DFT results

Formula, Case, Functional, Remark, Effective coordination number of O, Mean bond length around O [Å]
"La,Ta-codoped polar orthorhombic HfO2 (Pca2₁) with 12.5% La and 12.5% Ta on the cation sites", "σ = 0, single SQS configuration, Hf24La4Ta4O64", r2SCAN+rVV10, the polar phase is strongly distorted, 3.0, 2.115